Simulation summary

At the HSE06 + SOC level, holes in Ba3Sc(CO3)F7 (Cmcm) (remark: The holes are so heavy that they may hop rather than move in bands, which the calculation assumes) shows a Seebeck coefficient α for a doping density of 1e+18/cm³ at room temperature of 770 μV/K, a Seebeck coefficient α for a doping density of 1e+19/cm³ at room temperature of 571 μV/K, a Seebeck coefficient α for a doping density of 1e+20/cm³ at room temperature of 372 μV/K and a Seebeck coefficient α for a doping density of 1e+21/cm³ at room temperature of 171 μV/K.

At the r²SCAN + SOC level, p-type conduction in Zn(N3)2 (zinc azide) (P2_1/c) shows a Seebeck coefficient α for a doping density of 1e+18/cm³ at room temperature of 695 μV/K, a Seebeck coefficient α for a doping density of 1e+19/cm³ at room temperature of 497 μV/K, a Seebeck coefficient α for a doping density of 1e+20/cm³ at room temperature of 298 μV/K and a Seebeck coefficient α for a doping density of 1e+21/cm³ at room temperature of 100 μV/K.

According to HSE06 + SOC, electron transport in Ba5ZrN4F2 (Amm2) has a Seebeck coefficient α for a doping density of 1e+18/cm³ at room temperature of -426 μV/K, a Seebeck coefficient α for a doping density of 1e+19/cm³ at room temperature of -234 μV/K, a Seebeck coefficient α for a doping density of 1e+20/cm³ at room temperature of -82 μV/K and a Seebeck coefficient α for a doping density of 1e+21/cm³ at room temperature of -22 μV/K.

At the DFT-HSE06 level, electron transport in zircon-type dysprosium arsenate shows a Seebeck coefficient α for a doping density of 1e+18/cm³ at room temperature of -389 μV/K, a Seebeck coefficient α for a doping density of 1e+19/cm³ at room temperature of -200 μV/K and a Seebeck coefficient α for a doping density of 1e+20/cm³ at room temperature of -62 μV/K.

At the r²SCAN + SOC level, electrons in AgMg2InSe4 (Cm) (remark: The undoped crystal's own electrons and holes change the coefficient by 10 μV/K or more up to 10¹⁸ per cm³ at 900 K, and the second set's often at heavier doping and lower temperature too. Those values hang on the gap, and on giving electrons and holes the same relaxation time. r2SCAN usually makes a gap too narrow. HSE06 gives these bands a gap of 1.15 eV) shows a Seebeck coefficient α for a doping density of 1e+18/cm³ at room temperature of -258 μV/K, a Seebeck coefficient α for a doping density of 1e+19/cm³ at room temperature of -99 μV/K and a Seebeck coefficient α for a doping density of 1e+20/cm³ at room temperature of -29 μV/K.

According to r²SCAN + SOC, holes in Na2U2SiO8F2 (I41/amd) has a Seebeck coefficient α for a doping density of 1e+18/cm³ at room temperature of 568 μV/K, a Seebeck coefficient α for a doping density of 1e+19/cm³ at room temperature of 371 μV/K, a Seebeck coefficient α for a doping density of 1e+20/cm³ at room temperature of 185 μV/K and a Seebeck coefficient α for a doping density of 1e+21/cm³ at room temperature of 56 μV/K.

At the r²SCAN + SOC level, p-type conduction in MgMoO4 (magnesium molybdate) (I4_1/amd) shows a Seebeck coefficient α for a doping density of 1e+18/cm³ at room temperature of 794 μV/K, a Seebeck coefficient α for a doping density of 1e+19/cm³ at room temperature of 596 μV/K, a Seebeck coefficient α for a doping density of 1e+20/cm³ at room temperature of 400 μV/K and a Seebeck coefficient α for a doping density of 1e+21/cm³ at room temperature of 212 μV/K.

According to r²SCAN + SOC, electrons in GaTaO4 (Cmmm) has a Seebeck coefficient α for a doping density of 1e+18/cm³ at room temperature of -459 μV/K, a Seebeck coefficient α for a doping density of 1e+19/cm³ at room temperature of -265 μV/K, a Seebeck coefficient α for a doping density of 1e+20/cm³ at room temperature of -104 μV/K and a Seebeck coefficient α for a doping density of 1e+21/cm³ at room temperature of -36 μV/K.